According to PBEsol, trigonal Na1 O8 Sc1 W2 (space group P3̄m1, #164) has a bulk elastic modulus of 44 GPa. According to MACE-MPA-0 (machine-learned potential), CoLa2C2 (space group I4/mmm) has a bulk elastic modulus of 89 GPa. At the EAM (force field) level, PdPt6Ni5 (space group Immm) shows a bulk elastic modulus of 224 GPa. According to PET-OMat-S (machine-learned potential), orthorhombic Nb1 Si2 Ti3 (space group Cmmm, #65) has a bulk elastic modulus of 150 GPa. According to r2SCAN, rhombohedral ordered Rb₀.₅NaLi₁.₅P (space group R3̄m, #166) has a bulk elastic modulus of 23 GPa. At the rVV10 level, PdSnSe4 (space group C2/m) (started as C2/m) shows a bulk elastic modulus of 46 GPa. According to HSE06, tetragonal Ru1 Ta4 (space group I4/m, #87) has a bulk elastic modulus of 235 GPa. At the PBEsol level, trigonal Au1 Pt2 Te6 (space group P3̄1m, #162) shows a bulk elastic modulus of 72 GPa. According to r2SCAN, Ag3TlZrS4 (space group P-43m) has a bulk elastic modulus of 36 GPa. According to r2SCAN, SiSn (space group I-4) has a bulk elastic modulus of 64 GPa. According to r2SCAN, tetragonal Al3 Co2 Mo1 (space group P4/mmm, #123) has a bulk elastic modulus of 190 GPa. At the r²SCAN+D3(BJ) level, rhombohedral At2 H1 La1 (space group R3m, #160) shows a bulk elastic modulus of 23 GPa. At the MACE-MPA-0 (machine-learned potential) level, cubic Ni7 Zn1 (space group Fm3̄m, #225) shows a bulk elastic modulus of 189 GPa. At the PET-OMat-S (machine-learned potential) level, trigonal C4 Hf1 Si1 Ta2 (space group P3m1, #156) shows a bulk elastic modulus of 182 GPa. According to r2SCAN, CdZn4SeTe4 (space group Imm2) has a bulk elastic modulus of 50 GPa. According to r2SCAN, triclinic ordered RbSbS₀.₅Se₁.₅ (space group P1, #1) has a bulk elastic modulus of 14 GPa.